WSiC2 [P63mc] was studied in r2SCAN, where its E_form equals 0.17 eV per atom. Ti2NbCN2 [P-3m1] was studied in r2SCAN, where its density equals 6.28 g/cm3, its E_compound − E_competing phases equals 22 meV per atom, its crystal binding energy relative to isolated atoms equals 6.99 eV per atom and its total density of states (TDOS) at EF equals 0.31 per eV per atom. GaMgF3 [#160] was studied in r2SCAN+rVV10, where its theoretical Eg equals 3.97 eV. Within r2SCAN+rVV10, Mg4Sc4O3 [#216] is found to have a density of 2.53 g/cm3, an E_compound − E_competing phases of 320 meV per atom, a crystal binding energy relative to isolated atoms of 4.45 eV per atom and a total density of states (TDOS) at EF of 0.66 per eV per atom. CuAu-type copper indium sulfide was studied in r2SCAN, where its bulk elastic modulus equals 74 GPa. Experimentally, CuInS2 (chalcopyrite, I-42d) has a bulk modulus of 71.1 GPa. MoPt2-type Ni2Cr [#71] was studied in r2SCAN, where its density equals 8.44 g/cm3, its E_compound − E_competing phases equals 12 meV per atom, its crystal binding energy relative to isolated atoms equals 4.25 eV per atom and its total density of states (TDOS) at EF equals 0.91 per eV per atom. Within r2SCAN0, Tm10Zr4O23 [Amm2] is found to have an electronic part of the relative permittivity (εel) of 3.28, a lowest Γ-point optical vibrational wavenumber of 36 1/cm and a top of the phonon spectrum at Γ with the LO–TO correction applied of 796 1/cm. Y13Li3O10N6 [#160] was studied in r2SCAN, where its E_form equals -2.68 eV per atom. ScYNa2S4 [#166] was studied in r2SCAN, where its magnetic moment equals 0.00 μ_B/atom. GaIrTaLi [#216] was studied in MPB, on r2SCAN with the gap of HSE06, where its minimum center-to-center spacing of two waveguides at a wavelength of 1550 nm equals 773 nm. Within HSE06, MgPt3O6 [C2/m] is found to have a magnetic moment of 0.00 μ_B/atom. Within Boltzmann equation in PET-MAD, on a structure that the potential relaxed and DFT didn't, Mg13Se7S6 [#148] (temperature: 300) is found to have an average phonon thermal conductivity at 300 K from Boltzmann transport with an ML potential of 2.81 W/mK, a lattice contribution to the thermal conductivity at 300 K, maximum over all directions (Boltzmann transport, machine-learnt potential) of 3.09 W/mK, a lowest directional lattice thermal conductivity at 300 K from the Boltzmann transport equation with a machine-learning interatomic potential of 2.67 W/mK, a κL anisotropy (max/min) at 300 K from the phonon BTE with an ML potential of 1.16, an average lattice thermal conductivity without isotope scattering at 300 K from the Boltzmann transport equation with a machine-learned interatomic potential of 2.84 W/mK and an average phonon linewidth-to-frequency ratio at 300 K from the Boltzmann transport equation with a machine-learned interatomic potential of 2.93 %. Within r2SCAN, AlB2-type uranium diboride is found to have an E_form of -0.60 eV per atom. In the lab, UB2 (P6/mmm) shows a formation enthalpy of -39.3 kcal/mol (298 K). Within r2SCAN, a NbInO2F(112) slab [#123] is found to have a surface energy γ of 0.16 J m-2. lanthanum oxyiodide [#44] was studied in r2SCAN+rVV10, where its density equals 5.64 g/cm3 and its crystal binding energy relative to isolated atoms equals 5.86 eV per atom. Within isotropic Eliashberg theory in PBEsol, TmTa5B12 [Pmmm] is found to have a superconducting transition temperature from isotropic Eliashberg theory of 3.7 K. Within the bands' velocities (r2SCAN, with PBEsol's spin-orbit correction), Ge2Te3 [#162] is found to have a r2SCAN plasma energy including any spin-orbit correction of 2.34 eV. Within r2SCAN, PdTbAs [#186] is found to have an E_form of -1.32 eV per atom. a BiNiZr(100) slab [#216] (without spin polarization) was studied in r2SCAN, where its WF equals 3.95 eV. Within HSE06, WZnN2 [#156] is found to have a theoretical Eg of 0.41 eV. Within r2SCAN+U, MoNbO4 [#113] is found to have a density of 5.83 g/cm3 and an E_compound − E_competing phases of 17 meV per atom. Within isotropic Eliashberg theory in r2SCAN, V4TiC5 [#166] (spin-orbit: if heavy) is found to have a superconducting transition temperature from isotropic Eliashberg theory of 9.9 K. The (100) surface of Fe4Pd3Au [I4/mmm] was studied in r2SCAN, where its surface energy γ equals 1.87 J m-2. Within r2SCAN+rVV10, Ni3Mg2Ge [#194] is found to have a density of 6.21 g/cm3, an E_compound − E_competing phases of -51 meV per atom, a crystal binding energy relative to isolated atoms of 4.08 eV per atom and a total density of states (TDOS) at EF of 0.39 per eV per atom.